At the B3LYP-D4/C-PCM with no outer waters level, aqueous [NiI(H2O)5]⁺ (octahedral, triplet) shows a Ni–I bond distance of 2.752 Å, a shortest Ni–O(water) distance of 2.094 Å and a length of the longest nickel–water bond of 2.113 Å.